Calculated properties

| compound | symmetry | method | result |
|---|---|---|---|
| Tl₂TiW₃O₁₂ | R3̄m | r²SCAN | electron density-of-states effective mass 4.3 m₀; effective density of states in the conduction band at 300 K 2.2e+20 cm⁻³; ΔE to next CB 0.00 eV; mh* 2.4 m₀; hole density-of-states effective mass 8.4 m₀; valence-band effective DOS at 300 K 6.1e+20 cm⁻³ |
| CuSc₄N₃ | P6₃/mmc | r²SCAN | log-log slope of magnetic moment versus volume 0.53; hydrostatic bulk modulus 147 GPa |
| Ta3W2Mo | Cmmm | r²SCAN | Re(ε) at 633 nm -3.1; Im(ε) at 633 nm 15 |
| Sc₂RhB₆ | Pbam | r²SCAN | L* 73; redness (a*) 1; yellowness (b*) 0.00; chroma (C*ab) 1 |
| NbPd₂Au₆ | C2/m | r²SCAN | ΔHf -0.13 eV per atom |
| Rh4SiB | C2/c | r²SCAN | interband ε2 at 3 eV 11; interband ε2 at 5 eV 10 |
| Sc₂Fe₉Al₈ | R3̄m | r²SCAN | incompressibility 123 GPa |
| RbKGeI₄ | I4mm | HSE06 | calculated lowest direct bandgap 1.24 eV; calculated band gap with SOC 1.10 eV; calculated SOC-corrected minimum direct gap 1.10 eV |
| orthorhombic SBT | Cmc2₁ | r²SCAN | incompressibility 87 GPa |
| MgZrZn₂ | P4/mmm | r²SCAN | ΔHf -0.24 eV per atom |
| Sr₂MgPd₂Al | Ibam | r²SCAN | hyperbolic bandwidth 0.00 eV; avg. Im ε_inter for λ from 800 to 2500 nm 33 |
| Ag₅NpS₅ | C2/m | r²SCAN | mean atomic volume 21.3 Å^3/atom |
| CaAg2US4 | Cm | r²SCAN shifted to the HSE06 gap | long-wavelength index of refraction 2.65; ε_inf 7.02; real part of the complex refractive index at 589 nm 2.73; long-wavelength birefringence 0.132; Δn(589 nm) 0.371; photon energy hν at the 1 per micron onset of direct absorption 1.68 eV |
| ScNb₂C₃ | Pnma | r²SCAN | incompressibility 266 GPa |
| ordered Ba₀.₅Sr₀.₅AgSeF | P4mm | HSE06 | calculated lowest direct bandgap 2.13 eV; calculated band gap with SOC 2.04 eV |
| chromium(III) arsenate | Cmmm | HSE06 | calculated band gap Eg 3.08 eV |
| Ca₂CoPoO₆ | P2₁/c | HSE06 | calculated lowest direct bandgap 1.51 eV; calculated band gap with SOC 1.54 eV |
| Mg₂GaNbN₄ | Pmn2₁ | r²SCAN | effective mass of electrons 1.20 m₀ |
| KLa(CO₃)₂ | C2/c | r²SCAN | ΔHf -2.31 eV per atom |
| C8H18O4S4 | C2/c | HSE06 | calculated band gap Eg 5.21 eV |
| LuPtSi | Pnma | r²SCAN | mean atomic volume 17.7 Å^3/atom |
| NbRuPt | Cmcm | r²SCAN | L* 82; redness (a*) 0.00; yellowness (b*) 2; chroma (C*ab) 2 |
| Ca₂ThH₈ | Immm | r²SCAN | average Bader volume per Ca atom 12.8 Å³; average Bader volume per Th atom 19.6 Å³; average Bader volume per H atom 8.9 Å³ |
| GdTlPo₂ | R3̄m | r²SCAN+rVV10 | Tl 6p PDOS per atom integrated over occupied states 1.1; thallium 6p band centre (filled states only, valence band top at zero) -4.24 eV; Po 6p PDOS per atom integrated over occupied states 4.5; polonium 6p band centre (filled states only, valence band top at zero) -2.51 eV |